First-principles data

Compound	Case	Theory	Remark	Energy of the transition state less that on the clean surface, both relative to the gas [eV]
reaction Ir(EtCp)(cod)* → Ir(cyclo[C(CHCH3)CHCHCHCH])(cod)* + H* on Ir(111) precovered with 7.4 O per nm²	1.61 nm² cell, cod: 1,5-cyclooctadiene	RPBE//rev-vdW-DF2	it binds differently on the clean surface	0.32
the reaction RuCp2* → Ru(Cp)* + (Cp)* on Ru(0001) precovered with 7.5 NH per nm²	1.59 nm² cell	r2SCAN+rVV10//rev-vdW-DF2	the same calculation in rev-vdW-DF2 missed its lab check on clean surfaces' barriers; the barrier may be too high, as the path starts above the reactants' lowest state; DFT didn't follow the whole path; it binds differently on the clean surface; the clean surface's value is doubtful	1.00
reaction Rh(acac)(cod)* → Rh(cod)* + acac* on Rh(111) precovered with 5.7 NH per nm²	1.57 nm² cell, acac: acetylacetonate, cod: 1,5-cyclooctadiene	optB88-vdW//rev-vdW-DF2	the same calculation in rev-vdW-DF2 missed its lab check on clean surfaces' barriers; it binds differently on the clean surface; the clean surface's value is doubtful	2.07
MoF6* → MoF5* + F* on Mo(110) precovered with 5.3 CH3/nm²	1.12 nm² of surface per periodic cell	optB88-vdW//rev-vdW-DF2	the same calculation in rev-vdW-DF2 missed its lab check on clean surfaces' barriers; the barrier may be too high, as the path starts above the reactants' lowest state; it binds differently on the clean surface; the clean surface's value is doubtful	-0.21